formula & system & theory & remark & result \\
\hline
HfO$_{2}$ (amorphous, 6.7 surface OH per nm²) & Ti atom (bonded to 4 I, and to 2 O of the surface) of intact adsorbed TiI4, surface coverage 0.84 nm⁻² & r²SCAN ΔSCF on r²SCAN+rVV10 geometries & not checked against measurements; one small patch, and a learned potential made the glass; less sure for a transition metal in a compound & initial-state part of the Ti 2p3/2 shift (relative to Ti bonded to 4 I in gaseous titanium tetraiodide) -0.33 eV \\
hydroxyl-covered anatase TiO$_{2}$(001) with a terminal OH density of 4.7 × 10¹⁴ cm⁻² & surface Ti atom (bonded to 6 O; 1.5 Å below the adsorbate-free surface's top heavy atom; Ti-O 1.81 to 2.16 Å) beside intact adsorbed ZrCl4, surface coverage 0.78 nm⁻² & r²SCAN ΔSCF on r²SCAN+rVV10 geometries & its lab check passed, but had no case like this; the real surface's full reconstruction is left out; less sure for a transition metal in a compound & Ti 2p3/2 core-level shift excluding final-state screening, relative to the same line of the substrate -0.52 eV \\
Al$_{2}$O$_{3}$ (amorphous, 7.2 surface OH per nm²) & Ti atom (bonded to 4 O, and to O of the surface) of intact adsorbed Ti(OiPr)4, surface coverage 0.45 nm⁻² & r²SCAN ΔSCF on r²SCAN+rVV10 geometries & not checked against measurements; one small patch, and a learned potential made the glass; the surface is metastable, as it has a lower form; a bond of the surface opens; less sure for a transition metal in a compound & initial-state part of the Ti 2p3/2 shift (relative to Ti bonded to 4 O in gaseous Ti(OiPr)4) 1.82 eV \\
Ta$_{2}$O$_{5}$ (amorphous, 4.7 surface OH per nm²) & Ti atom (in Cl3Ti; bonded to 3 Cl, and to 3 O of the surface) of the adsorbed product of the step O-H* + TiCl4 → O-TiCl3* + HCl, surface coverage 0.79 nm⁻² & r²SCAN ΔSCF on r²SCAN+rVV10 geometries & not checked against measurements; one small patch, and a learned potential made the glass; the surface is metastable, as it has a lower form; the product may have lower forms; less sure for a transition metal in a compound & Ti 2p3/2 initial-state shift vs. Ti bound to 4 Cl in TiCl$_{4}$(g) -0.64 eV \\